DFT results

crystal, space group, system, theory, remark, spin-up minus spin-down electron count in the atom's Voronoi cell [electrons]
HfO2, Pca21, "C on O's site next to N on O's site, charge 0, spin 1/2, on the O site with 4 Hf at a mean 2.18 Å and the O site with 4 Hf at a mean 2.18 Å, about C1 symmetry, nucleus: Hf with 6 O at 2.07 to 2.22 Å and 1 C at 2.37 Å, 2.37 Å from the atom with the most spin", DD-PBE0 on HSE06 geometries, the electron may be partly the host's own, 0.061
diamond cubic Si, Fd-3m, "Sb–Te complex (SbSi–TeSi), charge 0, spin 1/2, about C3v symmetry, nucleus: Si with 3 Si at 2.33 to 2.34 Å and 1 Te at 2.57 Å, with the most spin, mean of 3 alike", PBEsol on HSE06 geometries, the cell is far too small for this state, 0.071
4H-SiC, -, "Mg–Sc complex (MgSi–ScSi), 4H polytype, charge -1, spin 1, on the hexagonal site of Si and the quasi-cubic site of Si, about C1 symmetry, nucleus: Si with 4 C at 1.81 to 1.89 Å, 1.81 Å from the atom with the most spin", DD-PBE0 on HSE06 geometries, the ground state is unsure, 0.006
monoclinic ZrO2, P21/c, "Ru on Zr's site, charge -3, spin 1/2, about C1 symmetry, nucleus: Zr with 7 O at 2.01 to 2.30 Å and 1 Ru at 2.79 Å, 2.79 Å from the atom with the most spin", DD-PBE0 on HSE06 geometries, this charge is never the stable one, -0.022